First-principles data

[PBE] NbY3O7 (Cmmm, #65), at p = 10 GPa (remark: doubtful): electron effective mass = 0.90 m0